First-principles data

hexagonal FeTe (space group P6_3/mmc) / DFT-r2SCAN / crystallographic density Dx: 7.28 g/cm³; vs experiment: FeTe (P4/nmm): density 6.8 g/cm³